First-principles data

compound	symmetry	system	functional	remark	smallest-magnitude principal value of the ¹⁷O hyperfine tensor [MHz]	¹⁷O HFC principal value Aii (second largest in magnitude) [MHz]	¹⁷O A-tensor eigenvalue of largest magnitude [MHz]	core correction A1c to the ¹⁷O Fermi-contact hyperfine coupling [MHz]
m-HfO2	-	(N_{O}–N_{O}) defect complex, charge -1, spin 1/2, on the O site with 4 Hf at a mean 2.20 Å and the O site with 4 Hf at a mean 2.20 Å, about Ci symmetry, nucleus: O with 3 Hf at 2.04 to 2.15 Å, 2.97 Å from the atom with the most spin, mean of 2 alike	HSE06	this charge is never the stable one	-0.17	-0.26	-6.55	1.62
quartz (SiO2)	P3221, #154	Sn_{Si}, charge -1, spin 1/2, about C1 symmetry, nucleus: O with 1 Si at 1.59 Å and 1 Sn at 2.03 Å, 2.03 Å from the atom with the most spin	HSE06	a lower, rearranged state exists	-94.5	-94.9	-181	22.5
alpha-Al2O3	-	Fe_{Al}, charge -1, spin 2, about C1 symmetry, nucleus: O with 3 Al at 1.80 to 1.91 Å and 1 Fe at 2.01 Å, 2.01 Å from the atom with the most spin	HSE06	-	-6.48	-8.13	-13.4	1.22
beta-Ga2O3	C2/m, #12	(H_{i}–Mg_{Ga}) defect complex, charge +1, spin 1/2, on the Ga site with 6 O at a mean 2.00 Å, about C1 symmetry, nucleus: O with 3 Ga at 1.85 to 1.93 Å, 2.77 Å from the atom with the most spin	HSE06	-	1.11	1.26	-15.3	4.28
α-quartz GeO2	-	V_{Ge}, charge -1, spin 1/2, about C1 symmetry, nucleus: O with 2 Ge at 1.73 to 1.91 Å, part of the defect, 3.87 Å from the atom with the most spin	HSE06	this charge is never the stable one	0.17	0.18	-0.30	0.01
sinoite (Si2N2O)	-	(V_{N}–B_{Si}) defect complex, charge -1, spin 1/2, about C1 symmetry, nucleus: O with 2 Si at 1.61 to 1.65 Å, 4.71 Å from the atom with the most spin	HSE06	this charge is never the stable one	-32.3	-33.2	-48.2	3.34